Calculated properties

crystal & case & theory & remark & result \\
\hline
a free-standing (101) film of 6 cation layers cut from polar orthorhombic (Pca21) HfO2 & polar axis c, 1×2 cell, with 1 × (O²⁻ added on the positive face and O²⁻ taken off on the negative face) per 73 Å² cell & HSE06 on r2SCAN+rVV10 geometries & not checked against measurements; the k-mesh can miss a band edge & ionisation energy (polarization's positive face) 7.15 eV; ionisation energy (polarization's negative face) 6.85 eV; electron affinity (polarization's positive face) 2.09 eV; electron affinity (polarization's negative face) 1.78 eV; theoretical band gap (counting any surface states) 5.06 eV \\
a free-standing (101) film of 5 cation layers cut from polar orthorhombic (Pca21) Hf0.5Zr0.5O2 & polar axis c, Hf and Zr in alternate planes, bare & HSE06 on r2SCAN+rVV10 geometries & this method missed its lab check; it may have no barrier to the lower form; only metastable; the k-mesh can miss a band edge & ionisation energy (from the bulk band edge, polarization's positive face) 6.91 eV; ionisation energy (from the bulk band edge, polarization's negative face) 8.00 eV \\